Q: What does AFQMC on cohesion (with the RPA's size correction) give for CaBeO2 [P3121]?
A: The cohesive energy by AFQMC is 5.802 eV per atom and the share of the cohesive energy that comes from correlation is 28 %.

Task: estimate the AFQMC on cohesion (with the RPA's size correction) result for rhombohedral HgP [R3̄m, #166].
Answer: cohesive energy by AFQMC 2.02 eV per atom and share of the cohesive energy that comes from correlation 88.6 %

Q: What does AFQMC on cohesion (with the RPA's size correction) give for monoclinic zinc pyroarsenate (Zn₂As₂O₇) [C2/m, #12]?
A: The cohesive energy by AFQMC is 4.10 eV per atom and the share of the cohesive energy that comes from correlation is 48 %.

Q: What does AFQMC on cohesion (with the RPA's size correction) give for HgZnSeS [R3m]?
A: The cohesive energy by AFQMC is 2.45 eV per atom and the share of the cohesive energy that comes from correlation is 48 %.

Task: estimate the AFQMC on cohesion (with the RPA's size correction) result for chalcopyrite lithium aluminum telluride.
Answer: cohesive energy by AFQMC 3.38 eV per atom and share of the cohesive energy that comes from correlation 37 %

Q: What does AFQMC on cohesion (with the RPA's size correction) give for monoclinic Zn₃LiCsO₄ [Cm, #8]?
A: The cohesive energy by AFQMC is 3.64 eV per atom and the share of the cohesive energy that comes from correlation is 43 %.

Q: What does AFQMC on cohesion (with the RPA's size correction) give for CdAlSbSe [R3m]?
A: The cohesive energy by AFQMC is 3.064 eV per atom and the share of the cohesive energy that comes from correlation is 43 %.

Task: estimate the AFQMC on cohesion (with the RPA's size correction) result for orthorhombic Al₂MgGeN₄ [Pmn2₁, #31].
Answer: cohesive energy by AFQMC 5.212 eV per atom and share of the cohesive energy that comes from correlation 39 %

Task: estimate the AFQMC on cohesion (with the RPA's size correction) result for tetragonal BeZnO₂ [I4̄2d, #122].
Answer: cohesive energy by AFQMC 4.925 eV per atom and share of the cohesive energy that comes from correlation 31 %

Q: What does AFQMC on cohesion (with the RPA's size correction) give for trigonal Al₂SrGe₂O₈ [P3̄, #147]?
A: The cohesive energy by AFQMC is 5.702 eV per atom and the share of the cohesive energy that comes from correlation is 32 %.

Task: estimate the AFQMC on cohesion (with the RPA's size correction) result for thortveitite-type cadmium pyroarsenate.
Answer: cohesive energy by AFQMC 3.98 eV per atom and share of the cohesive energy that comes from correlation 50 %

Q: What does AFQMC on cohesion (with the RPA's size correction) give for chalcopyrite CuBSe2 [I-42d]?
A: The cohesive energy by AFQMC is 3.97 eV per atom and the share of the cohesive energy that comes from correlation is 47 %.

Q: What does AFQMC on cohesion (with the RPA's size correction) give for tetragonal SnGaCuSe₄ [I4̄, #82]?
A: The cohesive energy by AFQMC is 3.44 eV per atom and the share of the cohesive energy that comes from correlation is 49.6 %.

Q: What does AFQMC on cohesion (with the RPA's size correction) give for tetragonal Ba₂SeO₅ [I4mm, #107]?
A: The cohesive energy by AFQMC is 4.65 eV per atom and the share of the cohesive energy that comes from correlation is 49 %.

Q: What does AFQMC on cohesion (with the RPA's size correction) give for orthorhombic barium chloroiodide (BaICl) [Pnma, #62]?
A: The cohesive energy by AFQMC is 4.023 eV per atom and the share of the cohesive energy that comes from correlation is 24 %.

Task: estimate the AFQMC on cohesion (with the RPA's size correction) result for chalcopyrite SnBeAs₂ [I4̄2d, #122].
Answer: cohesive energy by AFQMC 3.48 eV per atom and share of the cohesive energy that comes from correlation 47 %

Task: estimate the AFQMC on cohesion (with the RPA's size correction) result for tetragonal AlGaZnTe₄ [I4̄, #82].
Answer: cohesive energy by AFQMC 3.011 eV per atom and share of the cohesive energy that comes from correlation 46 %

Task: estimate the AFQMC on cohesion (with the RPA's size correction) result for trigonal BaSiTeO₆ [P312, #149].
Answer: cohesive energy by AFQMC 5.15 eV per atom and share of the cohesive energy that comes from correlation 44 %

Q: What does AFQMC on cohesion (with the RPA's size correction) give for GeAsSe [C2/m]?
A: The cohesive energy by AFQMC is 3.356 eV per atom and the share of the cohesive energy that comes from correlation is 59 %.

Q: What does AFQMC on cohesion (with the RPA's size correction) give for orthorhombic GaCuSeS [I2₁2₁2₁, #24]?
A: The cohesive energy by AFQMC is 3.727 eV per atom and the share of the cohesive energy that comes from correlation is 46 %.

Task: estimate the AFQMC on cohesion (with the RPA's size correction) result for rhombohedral AuSiP [R3m, #160].
Answer: cohesive energy by AFQMC 4.16 eV per atom and share of the cohesive energy that comes from correlation 49.3 %

Q: What does AFQMC on cohesion (with the RPA's size correction) give for orthorhombic CuNa₂P [Cmcm, #63]?
A: The cohesive energy by AFQMC is 2.811 eV per atom and the share of the cohesive energy that comes from correlation is 54 %.

Q: What does AFQMC on cohesion (with the RPA's size correction) give for trigonal barium antimonate (BaSb₂O₆) [P3̄1m, #162]?
A: The cohesive energy by AFQMC is 4.72 eV per atom and the share of the cohesive energy that comes from correlation is 48 %.

Q: What does AFQMC on cohesion (with the RPA's size correction) give for rhombohedral SnIn₂ZnO₆ [R3, #146]?
A: The cohesive energy by AFQMC is 4.47 eV per atom and the share of the cohesive energy that comes from correlation is 44.7 %.